Computed values

HSE06 gives Cl5 Fe1 Tl3 (space group Fmmm) (remark: doubtful) a calculated largest E<sub>g</sub> near the Fermi energy of 3.160 eV.
mBEEF predicts that a (001)-oriented C3 Cr2 Ti2 surface (space group C2/m) (4.8 Å slab) (remark: doubtful: the cells may be in different spin or electronic states, so their differences needn't come from the stated change) has a D(E) averaged from about 0.2 eV below to about 0.2 eV above E<sub>F</sub> of 0.536 states/eV per atom.